First-principles data

1. Hf$_3$Te (space group No. 82): HSE06 (remark: doubtful: it includes the strain energy of another functional's geometry) formation energy -0.4 eV per atom
2. Sb4Te3 (space group R-3m), (11-20) surface, 6.5 Å film: r2SCAN mean distance to the nearest neighbour 2.830 Å, distance between the film's outermost nuclei 4.413 Å, shortest distance between two atoms 2.733 Å
3. Li$_2$UN$_2$ (space group No. 164), (11$\bar{2}$0)-oriented surface, thickness t = 6.9 Å: r2SCAN density of states within about 0.2 eV of the Fermi level 0.331 states/eV per atom, spin polarisation near the Fermi level 100 %, largest spin moment on one atom 1.565 μB
4. HfAg, (001) thin film, ≈13 Å thick, Hf → Ta substitution at the outermost Hf sites: LDA density of states within about 0.2 eV of the Fermi level 0.918 states/eV per atom
5. RhNiZn$_2$ (space group No. 225), neutral Zn vacancy defect, 32-atom supercell, referenced to the pure elements: r2SCAN formation energy 2.7 eV
6. In3P2As (space group C2): r2SCAN mean electron effective mass 0.05 electron masses
7. B2 VRu (space group No. 221), Bi substitutional on Ru, 1-in-16 replacement: r2SCAN density of states within about 0.4 eV of the Fermi level 1.417 states/eV per atom
8. HfFeRhIn (space group No. 216), neutral Hf-on-Fe antisite, 32-atom supercell, referenced to the pure elements: PBEsol formation energy 1.7 eV
9. HgGa4Sb4Se (space group Cm), Te substituting for Sb (site 4 of 4), 1 in 12: r²SCAN+SOC calculated gap between filled and empty levels 0.000 eV
10. yttrium tetraboride (YB$_4$) (space group No. 127), (1 0 1)-oriented surface, thickness t = 3.5 Å: TM density of states within about 0.2 eV of the Fermi level 0.375 states/eV per atom
11. Rb2TeBr4I2 (space group I4/m): HSE06 volume 41 Å³ per atom
12. Y3NiGa3Si2 (space group P-62m), (10-10) surface, 5.9 Å film: HSE06 density of states within about 0.2 eV of the Fermi level 0.237 states/eV per atom
13. Ba2Au6Tl3In3 (space group Pm): PBEsol density of states within about 0.4 eV of the Fermi level 0.374 states/eV per atom, highest zone-centre vibration of the computed cell 146.5 cm⁻¹, energy of mixing from BaAu3In3 and BaAu3Tl3 in the Pmmn structure 3.197 meV/atom, Poisson's ratio (Hill average) 0.342, longitudinal speed of sound in a polycrystal 2.846 km/s, transverse speed of sound in a polycrystal 1.395 km/s
14. Co2NiCu (space group R3m), (11-20) surface, 3.7 Å film: r2SCAN density of states within about 0.2 eV of the Fermi level 0.763 states/eV per atom, spin polarisation near the Fermi level -62.35 %, largest spin moment on one atom 2.108 μB
15. Hf5Te4 (space group I4/m), (110) surface, 7.5 Å film: HSE06 (remark: doubtful: it includes the strain energy of another functional's geometry) surface energy 0.5 J/m²
16. Mg$_2$Y$_3$Au$_3$Zn (space group No. 8), neutral Y-on-Mg antisite, 27-atom supercell: PBEsol (remark: doubtful: it relaxed to a cell whose proportions differ from the given one's by over 8%) density of states within about 0.4 eV of the Fermi level 0.714 states/eV per atom
17. BaMgO$_2$ (space group No. 129), (1 0 0)-oriented surface, thickness t = 11.8 Å: HSE06 electron affinity 1.0 eV
18. NiCu4Al2 (space group Cm): r2SCAN formation energy -0.2 eV per atom
19. HfTi$_4$C$_5$ (space group No. 87), (1 1 0)-oriented surface, thickness t = 9.8 Å: PBEsol calculated band gap 0.0 eV
20. Rh$_5$Co$_8$Ni$_3$ (space group No. 156), Fe substitutional on Co (site 4 of 8), 12.5% Fe doping: r2SCAN density of states within about 0.4 eV of the Fermi level 0.974 states/eV per atom, spin polarisation near the Fermi level -41.16 %, net spin moment of the cell 20.08 μB, largest spin moment on one atom 3.027 μB
21. ScBiO$_3$ (space group No. 14), (0 0 1)-oriented surface, thickness t = 11.3 Å: PBEsol surface energy 0.5 J/m²
22. Pd$_8$Zn$_3$P$_2$ (space group No. 65), (1 1 0)-oriented surface, thickness t = 13.0 Å: PET-OMAD-S (machine-learned potential) surface energy 1.2 J/m²
23. RuIr$_6$Ni (space group No. 123), neutral Ir vacancy defect (next to 8 Ir and 4 Ni), 32-atom supercell, referenced to the pure elements: PBEsol (remark: doubtful) formation energy 2.5 eV
24. L12 titanium trialuminide (space group No. 221): PBEsol+DMFT largest lasting moment of a d shell in the paramagnet 0.167 μB, largest instantaneous moment of a d shell 1.656 μB
25. CoNiAl5 (space group Cm): EAM (force field) (remark: doubtful: it relaxed to a cell whose proportions differ from the given one's by over 8%) volume 15 Å³ per atom
26. Hf$_3$Zr$_2$S$_4$Se$_6$ (space group No. 8): rVV10 formation energy -1.5 eV per atom
27. Sc3Ir2Ni (space group P-3m1), Pd substituting for Ir (site 2 of 3), 1 in 12: HSE06 density of states within about 0.4 eV of the Fermi level 0.404 states/eV per atom
28. Ti$_2$Te$_3$ (space group No. 12), (0 1 0)-oriented surface, thickness t = 3.7 Å: PBEsol electron affinity 4.6 eV
29. La3ZnO (space group Imma), neutral C interstitial, 30-atom cell, from the pure elements: TM (remark: doubtful: it includes the strain energy of another functional's geometry) formation energy 0.1 eV
30. aluminum orthoniobate (AlNbO$_4$) (space group No. 18), (0 1 0)-oriented surface, thickness t = 4.9 Å: HSE06 mean distance to the nearest neighbour 1.823 Å, distance between the film's outermost nuclei 4.077 Å, shortest distance between two atoms 1.813 Å
31. Fe$_6$Ga$_4$Si$_3$Ge$_5$ (space group No. 38): PBEsol density of states within about 0.4 eV of the Fermi level 0.431 states/eV per atom, energy of mixing from Fe3Ga2Si4 and Fe3Ga2Ge4 in the Cmcm structure 7.195 meV/atom
32. Cs$_3$BP$_2$ (space group No. 15): PBEsol calculated smallest direct gap 1.823 eV